Calculated properties

Calculations on lanthanum hexaboride in No. 221 with r2SCAN meta-GGA yield an unscreened plasma frequency ωp from the r²SCAN functional of 5.54 eV, a r2SCAN resistivity of a square wire of width 8 nm at 300 K of 29.8 μΩ·cm, a r2SCAN electron-phonon resistivity at 77 K in the Ziman approximation of 0.99 μΩ·cm, a temperature coefficient of the phonon-limited resistivity at 300 K in r2SCAN of 0.45 % per K, a Drude mean free time of electrons at 300 K from the r2SCAN functional of 22.5 fs and a ratio of the largest to the smallest principal resistivity calculated with r2SCAN of 1. Experiment gives it a plasma energy of 4.3 eV (single crystal, conduction electrons, interband contribution separated, reflectivity).
Calculations on Ir7Y9 in No. 148 with r2SCAN meta-GGA yield a volume of 22.2 A^3/atom.